DFT results

TiSi2 (space group Fddd), Br trapped at a vacancy of Ti
functional: PBEsol on rescaled r²SCAN geometries
remark: not checked against measurements
log10 of the vacancy concentration per host atom required to trap 50% of the Br at 100 °C: -40.4
log10 of the vacancy concentration per host atom required to trap 50% of the Br at 400 °C: -22.7
log10 of the vacancy concentration per host atom required to trap 50% of the Br at 800 °C: -14.6

amorphous InGaZnO4 of low density (5.24 g/cm³), Ga atom (bonded to 4 O at 1.80 to 1.93 Å), defect-free, quenched sample 4
functional: HSE06 on r²SCAN geometries
remark: such values missed their lab check; a learned potential made the glass
nuclear quadrupole coupling constant C_Q of ⁷¹Ga: 25.9 MHz

Ni3Sn (space group #59), top-surface normal (111), J in the surface plane, J ⊥ [10-1], single crystal, p = 0, b > a setting
functional: r²SCAN + a Boltzmann size-effect model
remark: not checked against measurements; its bulk resistivity comes from a calculation that missed its lab check
square-wire resistivity at 295 K and 5 nm linewidth: 36.0 μΩ-cm
square-wire resistivity at 295 K and 10 nm linewidth: 22.0 μΩ-cm
square-wire resistivity at 295 K and 20 nm linewidth: 15.1 μΩ-cm

solid Cu2(iPr-amd)2, molecular solid, C2/c, 4 f.u. per primitive cell
functional: r²SCAN+rVV10//rev-vdW-DF2
remark: the same calculation in rev-vdW-DF2 missed its lab check on differences between like compounds; melting and decomposition are ignored; a very soft mode may overstate the entropy and pressure
log₁₀(P_sat/Pa) at 25 °C: -7.9
log₁₀(P_sat/Pa) at 150 °C: -0.3
log₁₀(P_sat/Pa) at 200 °C: 1.6
log₁₀(P_sat/Pa) at 250 °C: 3.1
T_subl at p_sat = 1 Torr: 490 K